Q: What does r2SCAN meta-GGA give for the complex formed by a substitutional Al impurity at the Ga site and a substitutional Al impurity at the Zn site in InGaZnO<sub>4</sub> in P2/m, #10 (row-ordered Ga/Zn, charge state +1) (remark: such values missed their lab check)?
A: The initial-state O 1s binding-energy shift from the perfect crystal (one atom 0.8 Å from the defect's centre) is 0.18 eV, the initial-state O 1s binding-energy shift from the perfect crystal (one atom 2.4 Å from the defect's centre, the lower in value of 2 sorts there) is 0.06 eV, the initial-state O 1s binding-energy shift from the perfect crystal (one atom 2.4 Å from the defect's centre, the higher in value of 2 sorts there) is 0.37 eV, the initial-state O 1s binding-energy shift from the perfect crystal (one atom 2.5 Å from the defect's centre, the lower in value of 2 sorts there) is 0.03 eV, the initial-state O 1s binding-energy shift from the perfect crystal (one atom 2.5 Å from the defect's centre, the higher in value of 2 sorts there) is 0.36 eV and the initial-state O 1s binding-energy shift from the perfect crystal (one atom 2.6 Å from the defect's centre) is 0.48 eV.

Task: estimate the ωB97M-V without VV10//ωB97X-D3(BJ) result for gaseous Sn(NH2)3 (name: triamidotin) (remark: not checked against measurements).
Answer: mean static electronic polarizability 11.6 Å³

Q: What does PBEsol ΔSCF on r2SCAN+rVV10 geometries give for a C atom (bonded to 2 H and C, and to Si and Ti of the surface; one of 2 alike) of intact adsorbed C2H4 on bare C54-TiSi2(001) (coverage 0.64 per nm²) (remark: not checked against measurements; the thin slab distorts; the surface is metastable, as it has a lower form)?
A: The core-level C 1s binding-energy shift (relative to C bonded to 2 H and C in gaseous C2H4, after adding the adsorbate-free surface's work function) is -2.57 eV.

Q: What does PBE0-D3(BJ)//ωB97X-D3(BJ) give for the gas-phase dissociative ionization e⁻ + MeCHO → CH2CHO⁺ (rearranged) + H + 2 e⁻ (parent molecule: acetaldehyde)?
A: The thermochemical threshold energy at 0 K is 13.07 eV.

Q: What does HSE06 ΔSCF on r2SCAN+rVV10 geometries give for an O atom (in a molecule with no bond to the surface; bonded to C; accepting 2 H bonds from O) of intact adsorbed HCOOH on hydroxylated α-Al<sub>2</sub>O<sub>3</sub>(0001) termination with 15.3 μ-OH/nm² (surface coverage 0.73 nm⁻²)?
A: The core-level O 1s binding energy (from the vacuum level of the adsorbate-free surface, calibrated to one measured line) is 536.89 eV and the core-level O 1s binding-energy shift (relative to the substrate's own line) is 2.73 eV.

Q: What does r2SCAN+rVV10 give for the reaction GaCH3(g) + H* → GaH(CH3)* (insertion in a surface bond) at a surface In atom on H-covered InN(0001) (H on three top atoms in four, 1.30 nm² cell)?
A: The length of the new Ga-In bond in the product is 2.66 Å and the length of the new Ga-H bond in the product is 1.55 Å.

Task: estimate the transition-state theory on optB88-vdW//r2SCAN+rVV10 result for the reaction O-H* + Mo(C6H6)2 → O-Mo(C6H6)(C6H6·H)* on a-SiO<sub>2</sub> with an OH site density of 4.1 sites/nm² (surface cell area 1.45 nm², p = 10 Pa) (remark: r2SCAN+rVV10 missed its lab check on sticking probabilities; a lower path may exist; a structure isn't fully relaxed; one patch of a glass that a learned potential made; the slab has a lower form).
Answer: log10 of the forward rate per site in s⁻¹, ignoring the reverse reaction (250 °C) 3.7

Task: estimate the ωB97M-V//PBE0-D3(BJ) result for the gas-phase reaction Li(OtBu) → Li(OH) + Me2C=CH2 (remark: not checked against measurements).
Answer: activation enthalpy at 298 K (one step) 243.2 kJ/mol, Gibbs energy of activation at 298 K and 1 bar (one step) 240 kJ/mol, Gibbs energy of activation at 500 K and 1 bar (one step) 238 kJ/mol and Gibbs energy of activation at 700 K and 1 bar (one step) 235 kJ/mol

Q: What does PBE0-D3(BJ) give for the gas-phase reaction TeHEt → Te + C2H6 (remark: not checked against measurements; the products need a change of spin)?
A: The activation enthalpy at 298 K (one step) is 156.6 kJ/mol and the activation entropy at 298 K and 1 bar (one step) is -3 J/(mol K).

Q: What does r2SCAN meta-GGA give for Si<sub>3</sub>Ge in the P-4m2 structure with 0.694% substitution of Si by Al (2.5×10²⁰ cm⁻³) (ordered alloy, periodic array of neutral dopants, site beside 2 Si and 2 Ge, at the undoped r2SCAN lattice, site symmetry mm2, no spin-orbit coupling) (remark: the same calculation in HSE06 missed its lab check; another form is close in energy, and other methods may prefer it)?
A: The calculated change in the band gap (undoped host with as many holes in jellium) is 0.005 eV, the optical effective mass (undoped host with as many holes in jellium) is 0.317 m_e and the unscreened plasma energy (undoped host with as many holes in jellium) is 1.04 eV.

Q: What does rev-vdW-DF2 give for a 2-atom Pd cluster on CH<sub>3</sub>-terminated Si(111), with one CH<sub>3</sub> per top-layer Si atom (lowest-energy isomer identified, without surface reaction) (remark: the same calculation in r2SCAN+rVV10 missed its lab check; may include a change of the surface itself; an atom lies within the surface; includes the cost of raising sunken adatoms to the surface; a much lower form may have been missed; rests on an intact structure that is metastable against reacting with the surface; a lower structure may have been missed; the heaped form may be barely stable, or a saddle)?
A: The binding energy per atom against isolated adatoms (positive if bound) is -1.48 eV and the energy to detach one atom as an isolated adatom is -2.96 eV.

Task: estimate the B3LYP-D4/C-PCM result for the aqueous cleavage of the Si-N bond of Si(NHSiH3)(OH)2-NHSiH3 (a cluster model of silicon nitride) by OH⁻ (3 further explicit waters, etchant at 1 mol/L, associative path) (remark: this method missed its lab check; ωB97M-V's Si-N barriers are far below those from measured etch rates).
Answer: Gibbs energy rise at 25 °C (between the two points that set ωB97M-V's barrier) 77.8 kJ/mol

Task: estimate the ωB97X-D3(BJ) result for gaseous AlCl2(Me-amd) (name: dichloro(N,N'-dimethylacetamidinato)aluminium).
Answer: Al-Cl distance (center to ligand) 2.107 Å, Al-N distance (center to ligand) 1.899 Å, Cl-Al-Cl angle 115 degrees, Cl-Al-N angle 116 degrees and N-Al-N angle 70 degrees

Task: estimate the RPBE on rescaled r2SCAN geometries result for the C-C pair (interstitial C) in CuAl2 in I4/mcm (θ phase structure, 96-site supercell, 3.16 Å apart, sharing 2 host neighbours, each C beside 5 Al) (remark: not checked against measurements).
Answer: binding energy (positive if they attract) -0.295 eV

Q: What does ωB97M-V//r2SCAN+rVV10 give for the reaction Zr* + 4 F* + 3 Zn(C2H5)2(g) → Zr vacancy + ZrF(C2H5)3(g) + 3 ZnF(C2H5)(g) at a top Zr atom (originally bonded to already come out onto the surface, 6.4 Å from its site, and has 6 F) on fluorinated (-111)-oriented slab of monoclinic ZrO<sub>2</sub> with 18.0 × 10¹⁴ fluorine atoms per cm² (restructured surface, 1.33 nm² supercell) (remark: r2SCAN+rVV10 missed its lab check on which materials etch; the surface has many rebuilt forms, and lower ones may exist; the surface is metastable, as it has a lower form)?
A: The overall reaction energy per atom removed is 6.27 eV.

Task: estimate the r2SCAN+rVV10//rev-vdW-DF2 result for orthorhombic Co<sub>2</sub>P (remark: not checked against measurements).
Answer: harmonic enthalpy of formation at 298 K (from solid Co and black phosphorus) -0.429 eV/atom

Q: What does DD-PBE0 on HSE06 geometries give for an interstitial H atom in wurtzite GaN (charge 0, spin 1/2, about C3v symmetry, nucleus: N with 4 Ga at 1.94 to 1.98 Å and 1 H at 2.14 Å, 2.14 Å from the atom with the most spin, mean of 3 alike) (remark: this charge is never the stable one)?
A: The isotropic ¹⁴N hyperfine coupling a is 17.9 MHz, the axial ¹⁴N hyperfine coupling b (A∥ = a + 2b) is 3.30 MHz, the quadrupole coupling eQVzz/h of ¹⁴N is 0.18 MHz and the net spin on the atom (in its Voronoi cell) is 0.062 electrons.

Task: estimate the scalar-relativistic r2SCAN result for an isolated pair of neutral Te and Tl atoms (lowest electronic state found, spin-unrestricted).
Answer: expectation value of S² (0.4 Å apart) 3.76, expectation value of S² (0.45 Å apart) 3.76, expectation value of S² (0.5 Å apart) 3.76, expectation value of S² (0.6 Å apart) 8.76, expectation value of S² (0.7 Å apart) 3.76 and expectation value of S² (0.8 Å apart) 3.76

Q: What does r2SCAN meta-GGA give for TaN in P-6m2, #187 (structure type WC, tensile axis ∥ [10-11], other σ<sub>ij</sub> = 0)?
A: The shortest Ta-N distance (among the unstrained crystal's neighbours, at the highest stress) is 2.19 Å and the longest Ta-N distance (among the unstrained crystal's neighbours, at the highest stress) is 2.58 Å.

Q: What does r2SCAN meta-GGA give for a substitutional Si impurity at the N site in wurtzite AlN (total spin moment of 0 μB in the +5 charge state and 1 μB in the +4 charge state, with a metastable structure in the +4 charge state) (remark: the same atoms are lower as another defect; it has rearranged away from the named sites; one charge is never the lowest (negative U); an unsure charge correction; such energies were too low in their lab check)?
A: The vertical emission energy if radiative (electron capture at charge +5) is 2.11 eV and the vertical photoionization energy (hole release from charge +5) is 2.80 eV.

Q: What does binary-encounter-Bethe (BEB) theory on Hartree-Fock orbitals with an ωB97M-V threshold give for gaseous Ru(CO)(PMe3) (name: carbonyl(trimethylphosphine)ruthenium) (remark: not checked against measurements; Hartree-Fock's electronic state may differ from DFT's; a ground state's spin is unsure)?
A: The peak total electron-impact ionization cross section is 22.6 Å² and the electron energy at the peak of the ionization cross section is 72 eV.

Task: estimate the r2SCAN meta-GGA result for C on Si's site next to interstitial O in 4H-SiC in P63mc (in its lowest form at each charge) (remark: not checked against measurements).
Answer: relaxation volume (charge 0) -0.5 Å³, slope of the formation energy with tensile biaxial strain in the (001) plane (charge 0) 207 meV/%, slope of the formation energy with tensile strain under uniaxial stress along [100] (charge 0, minimum over orientations) 58 meV/% and slope of the formation energy with tensile strain under uniaxial stress along [100] (charge 0, maximum over orientations) 119 meV/%

Q: What does LAK with a full core hole on r2SCAN geometries give for the mean spectrum of 8 random O atoms in a-InGaZnO (In:Ga:Zn = 4:1:1) (no defects, quench #1, broadening = 1 eV, energy calibrated to expt. ZnO peak) (remark: not checked against measurements; a learned potential made the glass)?
A: The peak cross-section of the O K-edge absorption (1st of 2 peaks) is 0.91 Mb and the peak cross-section of the O K-edge absorption (2nd of 2 peaks) is 0.70 Mb.

Q: What does transition-state theory on HSE06-D3(BJ)//r2SCAN+rVV10 give for the reaction MoO2Cl2 → MoO2Cl* + Cl* on wurtzite-structure (B4) CoO(0001) with 5.7 bridging OH per nm², standing in for the native oxide of cobalt (surface cell area 1.40 nm², p = 10 Pa) (remark: r2SCAN+rVV10 missed its lab check on sticking probabilities; includes a rearrangement of the surface; other bonds change too; the product can fall back, so it assumes a further step that takes 1 s)?
A: The log10 of the net rate per site in s⁻¹, ignoring competing reactions (150 °C) is 2.4, the log10 of the net rate per site in s⁻¹, ignoring competing reactions (250 °C) is 2.0, the log10 of the net rate per site in s⁻¹, ignoring competing reactions (350 °C) is 1.8 and the log10 of the net rate per site in s⁻¹, ignoring competing reactions (450 °C) is 1.6.